With r2SCAN+SOC, we obtain for a neutral palladium-on-calcium antisite defect in PdRhCa2N (space group P4/mmm) (40-atom simulation cell, with respect to the elemental phases) (remark: doubtful: it includes the strain energy of another functional's geometry) an E_f of 2.41 eV.

Calculations on a neutral vacant gold site in AuK3Se2 (space group R-3c) (24-atom simulation cell, with respect to the elemental phases) with r2SCAN yield an E_f of 1.78 eV.

Calculations on a neutral vacant iron site in AuFeSc2 (space group P4/mmm) (32-atom simulation cell, with respect to the elemental phases) with BEEF-vdW (remark: doubtful: it includes the strain energy of another functional's geometry) yield an E_f of 0.74 eV.

Calculations on a neutral vacant scandium site in AlInScY (space group P4mm) (32-atom simulation cell, with respect to the elemental phases) with r2SCAN yield an E_f of 1.18 eV.

With mBEEF, we obtain for a neutral vacant germanium site (site 2 of 2) in YGe2TaO8 (space group I-4) (24-atom simulation cell, with respect to the elemental phases) (remark: doubtful: it includes the strain energy of another functional's geometry) an E_f of 10.24 eV.

With SevenNet-0 (machine-learned potential), we obtain for a neutral vacant arsenic site (site 2 of 2) in ordered LaAs0.8Sb0.2 (space group Immm) (50-atom simulation cell, with respect to the elemental phases) an E_f of 2.88 eV.

With PBEsol, we obtain for the neutral oxygen self-interstitial in In4ZnCdO8 (space group C2/m) (28-atom simulation cell, with respect to the elemental phases) an E_f of 1.39 eV.

Calculations on a neutral cobalt-on-lanthanum antisite defect in CoRh2LaB (space group P4/mmm) (30-atom simulation cell, with respect to the elemental phases) with vdW-DF-cx (remark: doubtful: it includes the strain energy of another functional's geometry) yield an E_f of 3.67 eV.

With vdW-DF3-opt2, we obtain for a neutral vacant sulfur site (site 2 of 2) in La6SiP2S3 (space group C2/m) (36-atom simulation cell, with respect to the elemental phases) (remark: doubtful: it includes the strain energy of another functional's geometry) an E_f of 5.21 eV.

With LDA, we obtain for a neutral silicon-on-germanium antisite defect (site 5 of 12) in ordered Ge0.75Si0.25 (space group Cm) (supercell of 64 atoms, under silicon-rich conditions) (remark: doubtful: it includes the strain energy of another functional's geometry) an E_f of 0.09 eV.

Calculations on a neutral As-on-Al antisite (next to 1 As and 3 Sb) in In4Al4As3Sb5 (space group Cm) (32-atom cell, from the pure elements) with PBEsol yield an E_f of 1.52 eV.

Calculations on a neutral vacant aluminum site in Al2Sc3YN6 (space group P2/m) (24-atom simulation cell, with respect to the elemental phases) with HSE06 (remark: doubtful: it includes the strain energy of another functional's geometry) yield an E_f of 7.09 eV.